## orthorhombic (Pca2_1) HfO2(001) ferroelectric capacitor with W(110) electrodes at zero bias, 8 cation planes thick, bcc W strained to fit the film, abrupt single-domain model, polarization counted from cubic fluorite, polarized from bottom to top, with one O moved from the film's outermost layer into the electrode at the bottom interface, one per 79 Å², neutral cell, planes counted from the interface that the polarization points away from
r2SCAN+rVV10 results
remark: not checked against measurements
band shift due to the defect at cation plane 7, relative to EF: -0.04 eV
band shift due to the defect at cation plane 8, relative to EF: 0.01 eV

## wurtzite AlN(0001) capacitor with short-circuited Al(111) electrodes, 8 cation planes thick, fcc Al strained to fit the film, abrupt single-domain model, polarized from bottom to top, with one N vacancy in the outermost layer at the bottom interface, one per 58 Å², neutral cell, planes counted from the interface that the polarization points away from
r2SCAN+rVV10 results
remark: not checked against measurements; an electrode reconstructed
band shift due to the defect at cation plane 7, relative to EF: -0.04 eV
band shift due to the defect at cation plane 8, relative to EF: -0.02 eV